Q: What does HSE06 on r²SCAN geometries give for a Ga atom (bonded to 4 O; 3.65 Å from the defect) at interstitial H (charge -1; as H on metal; nearest metals Ga at 1.5 Å, Zn at 2.4 Å, Ga at 2.5 Å, Ga at 2.9 Å and Ga at 3.3 Å) in amorphous GaZnO_x (Ga/Zn = 2/1) (remark: such values missed their lab check; a learned potential made the glass; usually not the lowest form at this charge)?
A: The gallium-71 quadrupolar coupling C_Q is 14.5 MHz.

Task: estimate the r2SCAN result for a Ga atom (bonded to 5 O at 1.91 to 1.97 Å) in a-InGaZnO (In:Ga:Zn = 3:1:1) (defect-free, melt-quenched sample 8) (remark: such values missed their lab check; a learned potential made the glass).
Answer: gallium-71 quadrupolar coupling C_Q 19.5 MHz and electric-field-gradient (EFG) asymmetry η 0.03

Task: estimate the r2SCAN result for a Ga atom (neighbours O at 1.80, 1.87 and 1.88 Å; H at 1.61 Å; nearest metal Zn at 2.88 Å; 1.61 Å from the defect) at interstitial H (charge -1; as H on metal; nearest metals Ga at 1.6 Å, In at 2.1 Å, In at 2.9 Å, Zn at 3.4 Å and Ga at 3.7 Å) in a-InGaZnO (In:Ga:Zn = 2:1:3) (remark: such values missed their lab check; a learned potential made the glass; usually not the lowest form at this charge; includes a lasting rearrangement of the glass).
Answer: gallium-71 quadrupolar coupling C_Q -9.8 MHz and electric-field-gradient (EFG) asymmetry η 0.66

Task: estimate the LAK on r²SCAN geometries result for a Ga atom (bonded to 4 O; 3.68 Å from the defect) at interstitial H (charge -1; as H on metal; nearest metals Zn at 1.7 Å, Zn at 1.7 Å, Zn at 2.8 Å, Zn at 3.1 Å and Ga at 3.2 Å) in amorphous Ga-Zn oxide (Ga:Zn = 1:1) (remark: such values missed their lab check; a learned potential made the glass; usually not the lowest form at this charge).
Answer: gallium-71 quadrupolar coupling C_Q 16.6 MHz

Q: What does r2SCAN give for a Ga atom (bonded to 5 O; 3.48 Å from the defect) at interstitial H (charge +1; as a hydroxyl; nearest metals Ga at 2.3 Å, Ga at 2.4 Å, Ga at 2.7 Å, Ga at 3.0 Å and Ga at 3.0 Å) in a-InGaZnO (In:Ga:Zn = 1:4:1) (remark: such values missed their lab check; a learned potential made the glass)?
A: The gallium-71 quadrupolar coupling C_Q is -10.6 MHz and the electric-field-gradient (EFG) asymmetry η is 0.49.

Task: estimate the HSE06 on r²SCAN geometries result for a Ga atom (bonded to 4 O at 1.82 to 1.88 Å) in amorphous GaZnO_x (Ga/Zn = 5/1) (defect-free, melt-quenched sample 7) (remark: such values missed their lab check; a learned potential made the glass).
Answer: gallium-71 quadrupolar coupling C_Q 15.5 MHz

Q: What does r2SCAN give for a Ga atom (bonded to 4 O; 3.47 Å from the defect) at interstitial H (charge +1; as a hydroxyl; nearest metals Ga at 2.4 Å, Zn at 2.6 Å, In at 3.0 Å, Ga at 3.1 Å and Zn at 3.3 Å) in a-InGaZnO (In:Ga:Zn = 1:3:2) (remark: such values missed their lab check; a learned potential made the glass; the sign means little, as η is near 1)?
A: The gallium-71 quadrupolar coupling C_Q is 12.2 MHz and the electric-field-gradient (EFG) asymmetry η is 0.96.

Task: estimate the HSE06 on r²SCAN geometries result for a Ga atom (bonded to 5 O; to 4 O without the defect; 3.73 Å from the defect) at an O vacancy with one H 2.9 Å away (charge -1; as H on metal; the missing O was bonded to 2 In and 2 Ga; the metals nearest to the vacant site are Zn at 0.9 Å, In at 2.2 Å, In at 2.4 Å, Ga at 2.6 Å and Zn at 3.4 Å) in amorphous In-Ga-Zn oxide (In:Ga:Zn = 2:3:1) (remark: such values missed their lab check; a learned potential made the glass; metals trap two of the electrons, and in HSE06 such forms are almost never as stable as charge +1).
Answer: gallium-71 quadrupolar coupling C_Q 17.8 MHz

Q: What does HSE06 on r²SCAN geometries give for a Ga atom (bonded to 4 O; to 5 O without the defect; 3.72 Å from the defect) at an O vacancy with one H 3.4 Å away (charge +1; as H on metal; the missing O was bonded to 1 In and 3 Ga; the metals nearest to the vacant site are Ga at 1.8 Å, Ga at 2.0 Å, Ga at 2.2 Å, In at 2.7 Å and Ga at 3.3 Å) in amorphous InGaO_x (In/Ga = 1/2) (remark: such values missed their lab check; a learned potential made the glass)?
A: The gallium-71 quadrupolar coupling C_Q is 12.8 MHz.

Q: What does LAK on r²SCAN geometries give for a Ga atom (bonded to 4 O; 2.51 Å from the defect) at an O vacancy with one H 4.4 Å away (charge +1; as H on metal; the missing O was bonded to 1 In and 2 Ga; the metals nearest to the vacant site are Ga at 2.1 Å, Ga at 2.5 Å, In at 2.7 Å, In at 3.1 Å and Ga at 3.2 Å) in amorphous InGaO_x (In/Ga = 2/1) (remark: such values missed their lab check; a learned potential made the glass)?
A: The gallium-71 quadrupolar coupling C_Q is -19.0 MHz.

Q: What does HSE06 on r²SCAN geometries give for a Ga atom (bonded to 5 O; 3.14 Å from the defect) at an O vacancy (charge +2; the missing O was bonded to 1 In and 2 Ga; nearest metals Ga at 2.4 Å, Ga at 2.6 Å, In at 2.6 Å, In at 3.0 Å and Ga at 3.1 Å) in amorphous InGaO_x (In/Ga = 1/5) (remark: such values missed their lab check; a learned potential made the glass; includes a lasting rearrangement of the glass)?
A: The gallium-71 quadrupolar coupling C_Q is -9.0 MHz.

Task: estimate the r2SCAN result for a Ga atom (bonded to 4 O; 3.77 Å from the defect) at an O vacancy (charge 0; the missing O was bonded to 2 In and 1 Ga; nearest metals Zn at 1.5 Å, Ga at 1.8 Å, In at 2.2 Å, In at 2.4 Å and In at 3.7 Å) in a-InGaZnO (In:Ga:Zn = 1:2:1) (remark: such values missed their lab check; a learned potential made the glass; the sign means little, as η is near 1).
Answer: gallium-71 quadrupolar coupling C_Q -10.7 MHz and electric-field-gradient (EFG) asymmetry η 0.91

Task: estimate the HSE06 on r²SCAN geometries result for a Ga atom (bonded to 5 O at 1.86 to 2.30 Å) in a-InGaZnO (In:Ga:Zn = 3:2:1) (defect-free, melt-quenched sample 3) (remark: such values missed their lab check; a learned potential made the glass).
Answer: gallium-71 quadrupolar coupling C_Q 12.6 MHz

Q: What does HSE06 on r²SCAN geometries give for a Ga atom (bonded to 5 O; to 4 O without the defect; 2.55 Å from the defect) at interstitial H (charge -1; as a hydroxyl; nearest metals Ga at 2.3 Å, Ga at 2.5 Å, Ga at 2.6 Å, Zn at 2.6 Å and In at 2.6 Å) in a-InGaZnO (In:Ga:Zn = 2:1:2) (remark: such values missed their lab check; a learned potential made the glass; metals trap two of the electrons, and in HSE06 such forms are almost never as stable as charge +1; includes a lasting rearrangement of the glass)?
A: The gallium-71 quadrupolar coupling C_Q is 19.2 MHz.

Task: estimate the LAK on r²SCAN geometries result for a Ga atom (bonded to 4 O; 2.97 Å from the defect) at interstitial H (charge -1; as H on metal; nearest metals In at 1.8 Å, Zn at 2.0 Å, In at 2.6 Å, Ga at 3.0 Å and Ga at 3.2 Å) in a-InGaZnO (In:Ga:Zn = 4:1:1) (remark: such values missed their lab check; a learned potential made the glass; usually not the lowest form at this charge).
Answer: gallium-71 quadrupolar coupling C_Q 13.8 MHz

Q: What does HSE06 on r²SCAN geometries give for a Ga atom (bonded to 4 O at 1.84 to 1.90 Å) in amorphous Ga2O3 (defect-free, quenched sample 5) (remark: such values missed their lab check; a learned potential made the glass)?
A: The gallium-71 quadrupolar coupling C_Q is -22.0 MHz.

Task: estimate the r2SCAN result for a Ga atom (bonded to 4 O at 1.86 to 1.92 Å) in amorphous Ga-Zn oxide (Ga:Zn = 1:2) (defect-free, quenched sample 5) (remark: such values missed their lab check; a learned potential made the glass).
Answer: gallium-71 quadrupolar coupling C_Q 22.7 MHz and electric-field-gradient (EFG) asymmetry η 0.71

Q: What does HSE06 on r²SCAN geometries give for a Ga atom (neighbours O at 1.80, 1.80 and 1.83 Å; H at 1.69 Å; nearest metal Ga at 3.04 Å; 1.69 Å from the defect) at an O vacancy holding two H (charge +2; as one H on metal and a hydroxyl; the missing O was bonded to 2 Ga and 1 Zn; nearest metals Ga at 1.8 Å, Ga at 1.9 Å, Zn at 2.6 Å, Zn at 3.2 Å and Ga at 3.4 Å) in a-InGaZnO (In:Ga:Zn = 1:3:6) (remark: such values missed their lab check; a learned potential made the glass)?
A: The gallium-71 quadrupolar coupling C_Q is 17.8 MHz and the electric-field-gradient (EFG) asymmetry η is 0.31.